α-cristobalite SiO2(101) with 2.4 OSiMe3 and 2.4 OH per nm², etch step (*O)Si(CH3)3 + SF4(g) → (*O)SiF(CH3)2 + CH3(SF3)(g) (SF4 replacing CH3), 1.63 nm² cell
functional: rev-vdW-DF2//r2SCAN+rVV10
remark: r2SCAN+rVV10 missed its lab check on barriers; a lower path may exist
activation energy Ea, referenced to the adsorbed state: 1.98 eV
transition-state energy relative to the separated reactants: 1.75 eV
transition-state energy relative to the adsorbed products: 4.16 eV
overall energy barrier, desorption included (largest energy rise from any state to any later state): 1.98 eV

gaseous CaI2, name: calcium diiodide
functional: ωB97X-D3(BJ)
ω_1 (harmonic, 4 modes in ascending order): 31 1/cm
ω_2 (harmonic, 4 modes in ascending order): 38 1/cm
ω_3 (harmonic, 4 modes in ascending order): 136 1/cm
ω_4 (harmonic, 4 modes in ascending order): 345 1/cm

cubic boron monoarsenide, H_As, neutral charge state, relaxed off-site H configuration
functional: r2SCAN + T-matrix and Boltzmann transport
remark: this method missed its lab check
300 K lattice thermal conductivity at a defect density of 1E17 cm-3: 1400 W m-1 K-1
phonon heat conductivity for 1 × 10¹⁸ defects per cubic centimetre at 300 K: 1080 W m-1 K-1
phonon contribution to the thermal conductivity at 300 K with 1 × 10¹⁹ defects per cm³: 386 W m-1 K-1
lattice thermal conductivity (LTC) with 1 × 10^20 defects/cm^3 at T = 300 K: 101 W m-1 K-1

CHOH* → COH* + H* on Mo(110)
functional: RPBE//rev-vdW-DF2
remark: not checked against measurements
reaction energy relative to isolated adsorbed species, without coadsorbate interactions: -0.87 eV

α-Al2O3 (0001) (hydroxylated, bridging OH: 15.3 nm⁻²), Si atom (bonded to 2 Cl, and to O of the surface) of intact adsorbed SiCl2, 0.73 nm⁻² coverage
functional: HSE06 ΔSCF on r2SCAN+rVV10 geometries
remark: its lab check passed, but had no case like this
Si 2p3/2 BE (vs. E_vac of the adsorbate-free surface, one-point calibration to experiment): 105.96 eV

underdense amorphous InGaZnO4 of density 5.24 g/cm³, Zn atom (bonded to 4 O; 3.16 Å from the defect) at an O vacancy holding one H (charge -1; as H on metal; the missing O was bonded to 1 In, 1 Ga and 1 Zn; nearest metals Ga at 1.8 Å, Zn at 2.1 Å, In at 2.3 Å, Zn at 2.9 Å and Zn at 3.2 Å)
functional: LAK on r2SCAN geometries
remark: such values missed their lab check; a learned potential made the glass; it may ionize in a larger cell; metals trap two of the electrons, and in HSE06 such forms are almost never as stable as charge +1
nuclear quadrupole coupling constant C_Q of ⁶⁷Zn: 20.7 MHz

CuAl (C2/m), Cu_i, unit cell angle β = 125°
functional: RPBE + transition-state theory with r2SCAN vibrations
remark: the same calculation in r2SCAN missed its lab check on diffusion in compounds; the path runs obliquely to this direction
lg D of the migrating defect in the [001] direction (c axis), D in cm² s⁻¹, 300 °C: -13.2

otherwise H-covered Si(001)-2×1, band of the twist of SiH2 bonded to C and Ge (mixed with the rock of CH3 bonded to Si; one mode per cell) at the reacting site after the step SiH3CH3(g) → SiH2CH3* + H* (at the two atoms of one dimer (bare Ge and bare Ge)), 2.4 nm² cell
functional: PBEsol
remark: the product may have lower forms
harmonic vibrational frequency: 576 1/cm

Si3Ge in the P-4m2 structure with 1.04% substitution of Si by Al (3.8×10²⁰ cm⁻³), ordered alloy, periodic array of neutral dopants, site beside 2 Si and 2 Ge, at the undoped r2SCAN lattice, site symmetry mm2, no spin-orbit coupling
functional: r²SCAN
remark: not checked against measurements; another form is close in energy, and other methods may prefer it
rigid-band EV − EF of the undoped host at the same hole density: 0.187 eV
rigid-band DOS at EF of the host at the same p-type carrier concentration: 3.4e+21 per eV per cm³

formation of Mo(N(CH3)2)3(SiH3) and HN(CH3)2 from Mo(N(CH3)2)4 and SiH4 in the gas phase
functional: ωB97M-V//ωB97X-D3(BJ)
remark: not checked against measurements; a ground state's spin is unsure
ΔHr(T = 298 K): 57.5 kJ/mol
Gibbs free energy of reaction at 100 °C and 1 bar: 32.7 kJ/mol
Gibbs free energy of reaction at 200 °C and 1 bar: 26.2 kJ/mol
Gibbs free energy of reaction at 300 °C and 1 bar: 19.7 kJ/mol
Gibbs free energy of reaction at 400 °C and 1 bar: 13.2 kJ/mol

rutile phase of TiO2, (001)-oriented film, in-plane lattice constants fixed to those of RhO2, space group P42/mnm
functional: r2SCAN+rVV10
remark: not checked against measurements
mean titanium–ligand distance: 1.938 Å
d_min of Ti bonds: 1.922 Å
effective number of neighbours coordinating titanium: 6
maximum displacement d_max of Ti from its ideal site: 0.00 Å
maximum displacement d_max of O from its ideal site: 0.01 Å

nickel monoaluminide (Pm-3m), Mo_Ni
functional: r²SCAN
remark: not checked against measurements
dissolution energy of Mo with elemental bulk Mo and Ni as reference states: 1.94 eV